First-principles data

Crystal  Space group  System  Theory  Remark  Substitution energy [eV]
intermetallic VIr3  Pm-3m, No. 221  Sb substituting for vanadium, 1 in every 8 substituted  r2SCAN  -  2.39
OsHCl6  C2/m, No. 12  Tc substituting for Os, 1 in every 4 substituted  rVV10  -  -1.19
Ba2ScSbO6  Fm-3m  P substituting for O, 1 in 24  BLYP  doubtful: it includes the strain energy of another functional's geometry  7.08
cadmium zinc telluride (Cd3Zn5Te8)  Pmm2, No. 25  Cl substituting for Te (site 5 of 6), 1 in every 16 substituted  r2SCAN+D3(BJ)-ATM  doubtful  0.41
intermetallic Mn2CoAl  F-43m, No. 216  In substituting for Co, 1 in every 8 substituted  mBEEF  doubtful: it includes the strain energy of another functional's geometry  1.32
strontium aluminum bismuth oxide (Sr2AlBiO6)  P2_1/c, No. 14  Sn substituting for Al, 1 in every 4 substituted  WC  doubtful: it includes the strain energy of another functional's geometry  3.28
hafnium niobium carbide (HfNb2C3)  P-3m1, No. 164  W substituting for Nb, 1 in every 8 substituted  PET-OMat-S (machine-learned potential)  -  1.31
rubidium sodium arsenide (Rb2NaAs)  P6_3/mmc, No. 194  Te substituting for As, 1 in every 8 substituted  r2SCAN  -  -1.13
scandium carbide (Sc2C)  P-3m1, No. 164  Ir substituting for Sc, 1 in every 18 substituted  HSE06  -  0.36
Bi3GaO6  P21/c  F substituting for O (site 2 of 3), 1 in 24  SevenNet-l3i5 (machine-learned potential)  -  -1.71
hafnium silicide (Hf3Si2)  P4/mbm, No. 127  Ru substituting for Hf (4-fold site), 1 in every 24 substituted  r2SCAN+SOC  doubtful: it includes the strain energy of another functional's geometry  0.40
lithium copper aluminum selenide (LiCuAl2Se4)  I-42m, No. 121  Cd substituting for Al, 1 in every 8 substituted  HSE06  doubtful: it includes the strain energy of another functional's geometry  2.17
BaSi4O9  P-6c2  Ti substituting for Si (4-fold site), 1 in 8  r2SCAN  -  -0.25
Sn7GeO8  P4mm, No. 99  Pb substituting for Sn (site 3 of 5), 1 in every 14 substituted  rev-vdW-DF2  -  0.37
cadmium mercury selenide (Cd3HgSe4)  Pmn2_1, No. 31  Tl substituting for Hg, 1 in every 4 substituted  PBEsol  -  0.48
tin germanide (SnGe)  Cm, No. 8  As substituting for Ge (next to 2 Ge and 2 Sn), 1 in every 18 substituted  PBEsol  -  0.20
magnesium scandium titanium sulfide (Mg2ScTi3S8)  R-3m, No. 166  As substituting for S (next to 1 Mg and 3 Ti), 1 in every 16 substituted  r2SCAN  -  1.67
epsilon-FeSi  -  Sc substituting for Fe, 1 in every 32 substituted  r2SCAN+rVV10  doubtful: it includes the strain energy of another functional's geometry  0.43
gallium aluminum arsenide (Ga3Al4As7)  I-4m2, No. 119  Hg substituting for Ga (site 1 of 2), 1 in every 6 substituted  r2SCAN  -  1.84
β-MoB2  -  Mg substituting for Mo, 1 in every 8 substituted  LDA  doubtful: it includes the strain energy of another functional's geometry  2.12
Sn2CN2O  Pccn  Cl substituting for O, 1 in 8  r2SCAN+rVV10  doubtful: it includes the strain energy of another functional's geometry  3.25
intermetallic Ti2Ru  P4/mmm, No. 123  Ag substituting for Ru, 1 in every 8 substituted  PET-OMat-S (machine-learned potential)  -  2.11
zirconium niobium nitride (ZrNb2N3)  P-6m2, No. 187  C substituting for N (site 1 of 3), 1 in every 24 substituted  PBEsol  -  1.63
Ca2RuAg3O6  C2/m  Hg substituting for Ag (3-fold site), 1 in 9  PBEsol  not the ground state  -0.45